Computed values

trigonal Ag2Cu2Al [P3m1], V_Ag⁰ (next to 6 Ag and 6 Cu), 40-atom supercell, referenced to the pure elements by r²SCAN → formation energy 0.95 eV
orthorhombic AuCu5Zn2 [Pbam], V_Cu⁰ (site 2 of 3), 32-atom supercell, referenced to the pure elements by BLYP (remark: doubtful: it includes the strain energy of another functional's geometry) → formation energy 0.37 eV
In7GaP4As4 [Pmm2], neutral P-on-As antisite (next to 4 In), 32-atom cell, from the pure elements by r2SCAN+D3(BJ)-ATM → formation energy -0.02 eV
rhombohedral La8As3Se5 [R-3m], V_Se⁰ (site 1 of 3), 32-atom supercell, referenced to the pure elements by GGA-PBEsol → formation energy 4.74 eV
rhombohedral Si7CGe6 [R3], O_i⁰, 28-atom supercell, referenced to the pure elements by r²SCAN → formation energy -2.17 eV
Sr3RhN3 [P63/m], neutral N vacancy, 28-atom cell, from the pure elements by HSE (remark: doubtful: it includes the strain energy of another functional's geometry) → formation energy 0.85 eV
triclinic In3Ga4AsSb6 [P1], V_In⁰ (site 2 of 3), 28-atom supercell, referenced to the pure elements by r2SCAN+rVV10 (remark: doubtful: it includes the strain energy of another functional's geometry) → formation energy 2.80 eV
In2Ga6P7As [Cm], neutral P vacancy (site 5 of 5), 32-atom cell, from the pure elements by r²SCAN → formation energy 3.08 eV
Sn2Ge4SeTe5 [P1], neutral Sn vacancy (next to 1 Se and 5 Te), 24-atom cell, from the pure elements by LDA → formation energy 0.66 eV
cubic Cs2KRhF6 [Fm-3m], Cs_K⁰, 40-atom supercell, referenced to the pure elements by MACE-MPA-0 (machine-learned potential) → formation energy 0.91 eV
monoclinic ordered Ge1.5Si2.5C3 [Cm], V_Si⁰ (site 4 of 5), 42-atom supercell, referenced to the pure elements by GGA-PBEsol → formation energy 0.67 eV
tetragonal Zr3Pd5 [P4/mmm], V_Pd⁰ (site 1 of 3), 32-atom simulation cell, Zr-rich chemical potentials by r2SCAN+SOC (remark: doubtful: it includes the strain energy of another functional's geometry) → formation energy 1.23 eV
In5As4Sb [Cm], neutral In interstitial, 30-atom cell, from the pure elements by rev-vdW-DF2 (remark: doubtful: it includes the strain energy of another functional's geometry) → formation energy 2.15 eV
triclinic TaNbV2O10 [P1], v_O⁰ (site 8 of 10), 28-atom supercell, referenced to the pure elements by GGA-PBEsol (remark: doubtful: it relaxed to a cell whose proportions differ from the given one's by over 8%) → formation energy 2.04 eV
orthorhombic Pd3ZnO6 [Cmmm], V_Pd⁰ (4-fold site), 40-atom supercell, referenced to the pure elements by r2SCAN+D3(BJ) → formation energy 4.00 eV
trigonal ordered Mg0.875Zn0.125 [P3m1], V_Zn⁰, 72-atom simulation cell, Mg-rich chemical potentials by r²SCAN → formation energy 0.89 eV
tetragonal RhNiAl2 [P4/mmm], Rh_Al⁰ (site 1 of 2), 24-atom supercell, referenced to the pure elements by LDA (remark: doubtful: it includes the strain energy of another functional's geometry) → formation energy 1.79 eV
tetragonal ordered Hf0.5Ti0.5Zn [P4/mmm], Ti_Hf⁰, 32-atom supercell, referenced to the pure elements by r2SCAN+D3(BJ)-ATM → formation energy 0.08 eV
tetragonal Co2AgZn9 [P4/mmm], Co_Zn⁰ (site 1 of 4), 48-atom supercell, referenced to the pure elements by r²SCAN → formation energy -0.23 eV
RbMgAuTe2 [C2/m], neutral Rb-on-Au antisite, 30-atom cell, from the pure elements by SG4 (remark: doubtful: it includes the strain energy of another functional's geometry) → formation energy -1.43 eV
PbSnSe2 [P-1], neutral Pb vacancy, 32-atom cell, from the pure elements by r2SCAN+SOC (remark: doubtful: it includes the strain energy of another functional's geometry) → formation energy 1.01 eV
orthorhombic Ta2MoVS8 [Pmm2], H_i⁰, 24-atom supercell, referenced to the pure elements by HSE06+D3(BJ) (remark: doubtful: it includes the strain energy of another functional's geometry) → formation energy -0.04 eV
trigonal MgScCu2Ga2 [P-3m1], Ga_Sc⁰, 36-atom supercell, referenced to the pure elements by LDA (remark: doubtful: it includes the strain energy of another functional's geometry) → formation energy 2.27 eV
RbK3Au2P2 [Pm], neutral Rb vacancy, 32-atom cell, from the pure elements by r²SCAN → formation energy 1.25 eV